First-principles data

When trigonal Al2Fe3Ge in P-3m1 (double counting: fixed, bands: pbesol, kelvin: 600) is calculated with PBEsol+DMFT at 600 K with a fixed double counting, paramagnetic, the band gap of the paramagnetic state from DMFT is 0.0 eV, the mass enhancement m*/m from DFT+DMFT is 1.59, the γ_DMFT per f.u. is 27.4 mJ/(mol K²), the largest persistent on-site moment along one axis in the paramagnetic DMFT solution is 0.49 μ_B and the largest equal-time local moment along one axis in DMFT is 1.74 μ_B.